DFT results

compound; symmetry; functional; ⟨d⟩ from the As site to its 6 NNs [Å]
YNa2AsO4; No. 10; PBEsol; 2.215